Simulation summary

hexagonal MnFe$_6$Ga (P$\bar{6}$m2, no. 187)
functional: PBEsol
remark: doubtful
E$_{form}$: -0.05 eV per atom

Sc5PSe4 (I4/m)
functional: r2SCAN
E$_{form}$: -1.86 eV per atom

tetragonal ordered Cd$_{0.8}$Hg$_{0.2}$Se$_{0.2}$Te$_{0.8}$ (I$\bar{4}$, no. 82)
functional: PBEsol+D3
E$_{form}$: -0.27 eV per atom

tetragonal Ti$_{12}$CuNi$_3$ (I4/mmm, no. 139)
functional: r2SCAN
E$_{form}$: -0.15 eV per atom

rhombohedral Y$_3$TiO$_6$ (R3, no. 146)
functional: PBEsol
E$_{form}$: -3.38 eV per atom

Pd6AgAl2 (Fmmm)
functional: optB88-vdW
remark: doubtful: it includes the strain energy of another functional's geometry
E$_{form}$: -0.53 eV per atom

rhombohedral InGaCrAlO$_6$ (R3, no. 146)
functional: PBEsol
E$_{form}$: -2.15 eV per atom

orthorhombic Fe$_2$AgS$_3$ (Cmce, no. 64)
functional: r2SCAN
E$_{form}$: -0.19 eV per atom